Simulation summary

compound  symmetry  system  theory  result
Cs2SiCl5I  I4mm  -  DFT (r2SCAN)  density 3.361 g/cm³; mean distance to the nearest neighbour 2.613 Å; lattice constant a 7.647 Å; lattice constant c 10.11 Å; mean distance from the Si site to its 5 nearest neighbours 2.224 Å
InGa3BBi5  R3m  -  DFT (r2SCAN)  density 7.378 g/cm³; mean distance to the nearest neighbour 2.664 Å; lattice constant a 4.426 Å; lattice constant c 54.90 Å; mean distance from the Bi site to its first shell of neighbours 2.726 Å
Nb2VRh  P4/mmm  -  DFT (r2SCAN)  density 8.969 g/cm³; mean distance to the nearest neighbour 2.717 Å; lattice constant a 3.156 Å; lattice constant c 6.314 Å; mean distance from the Nb site to its 14 nearest neighbours 2.915 Å
ordered Hf0.75Zr0.25S2  Pm  -  r²SCAN+D3(BJ)  density 5.384 g/cm³; mean distance to the nearest neighbour 2.542 Å; lattice constant a 6.307 Å; lattice constant b 3.642 Å; lattice constant c 12.04 Å; β of the conventional cell 100.1 °
CaHfN2  I41/amd  -  DFT (r2SCAN)  density 7.948 g/cm³; mean distance to the nearest neighbour 2.220 Å; lattice constant a 4.655 Å; lattice constant c 9.511 Å; mean distance from the Ca site to its 6 nearest neighbours 2.415 Å
BaSrMgTeO6  Cm  -  DFT (PBEsol)  density 6.098 g/cm³; mean distance to the nearest neighbour 2.103 Å; lattice constant a 9.813 Å; lattice constant b 5.667 Å; lattice constant c 5.676 Å; β of the conventional cell 125.3 °
ScAlBi2O6  Cm  -  DFT (r2SCAN)  density 7.365 g/cm³; mean distance to the nearest neighbour 1.990 Å; lattice constant a 10.29 Å; lattice constant b 3.961 Å; lattice constant c 6.554 Å; β of the conventional cell 98.38 °
Hf2Ir  I4/mcm  -  DFT (r2SCAN)  density 15.32 g/cm³; mean distance to the nearest neighbour 2.776 Å; lattice constant a 6.439 Å; lattice constant c 5.742 Å; mean distance from the Hf site to its 15 nearest neighbours 3.247 Å
Cd2GeTe4  I-4  -  hybrid DFT (HSE06)  density 5.676 g/cm³; mean distance to the nearest neighbour 2.676 Å; lattice constant a 6.186 Å; lattice constant c 12.35 Å; mean distance from the Te site to its 3 nearest neighbours 2.773 Å
LiSnAs  P3m1  -  r²SCAN+rVV10  density 4.665 g/cm³; lattice constant a 3.936 Å; lattice constant c 5.321 Å; mean distance from the As site to its 6 nearest neighbours 2.690 Å
MoGaB4  Immm  -  DFT (PBEsol)  density 6.511 g/cm³; mean distance to the nearest neighbour 1.945 Å; lattice constant a 2.970 Å; lattice constant b 5.235 Å; lattice constant c 6.853 Å; mean distance from the Ga site to its 12 nearest neighbours 2.429 Å
CaZr2Pd2  I4/mmm  -  DFT (r2SCAN)  density 6.236 g/cm³; mean distance to the nearest neighbour 2.832 Å; lattice constant a 4.653 Å; lattice constant c 10.71 Å; mean distance from the Pd site to its 5 nearest neighbours 2.683 Å
TaNb5  C2/m  -  DFT (r2SCAN)  density 9.911 g/cm³; mean distance to the nearest neighbour 2.841 Å; lattice constant a 9.905 Å; lattice constant b 4.666 Å; lattice constant c 5.727 Å; β of the conventional cell 125.2 °
ordered LaZn0.5Cd0.5  Pmm2  -  DFT (r2SCAN)  density 6.808 g/cm³; mean distance to the nearest neighbour 3.268 Å; lattice constant a 3.782 Å; lattice constant b 5.281 Å; lattice constant c 5.564 Å; mean distance from the Cd site to its 12 nearest neighbours 3.412 Å
TiTaCr4  F-43m  (110) in-plane biaxial strain of -1%  DFT (r2SCAN)  density 9.097 g/cm³; mean distance to the nearest neighbour 2.541 Å; shortest distance from Ti to its first shell of neighbours 2.811 Å; longest distance from Ti to its first shell of neighbours 2.977 Å; strain normal to the (110) plane 0.978 %
HgZnSn2P4  I-4  -  DFT (r2SCAN)  density 5.432 g/cm³; mean distance to the nearest neighbour 2.445 Å; lattice constant a 5.775 Å; lattice constant c 11.50 Å; mean distance from the P site to its 4 nearest neighbours 2.499 Å